## BaAl2S4, slab model of the (100) surface, film thickness ~8 Å, plane indexed on the ordered lattice, Te replacing the outermost S atoms
HSE06 results
ionization energy: 6.36 eV

## ordered Hf0.75Zr0.25O2 (Pm, #6)
PBEsol results
computed energy band gap: 3.11 eV

## LaAuPH (P3m1, #156)
r2SCAN results
cell volume per atom: 17.8 Å³/atom

## Nb2Mo2C3 (C2/m, #12), Sc on the Nb site (Sc_Nb), 1 out of 8
r²SCAN+SOC results
remark: doubtful: it includes the strain energy of another functional's geometry
substitution energy: -1.01 eV